Calculated properties

Pb3O4(100) grown on SrF2(110), lattice match 3 | r2SCAN+rVV10 | W_sep 0.502 J/m2 | shortest interfacial contact distance 2.27 Å | interfacial dipole energy 1.59 eV